Calculated properties

| Compound | Symmetry | Theory | Magnetic moment per atom [μ_B/atom] |
|---|---|---|---|
| CoPt2Se4 | Fd-3m | r2SCAN | 0.0 |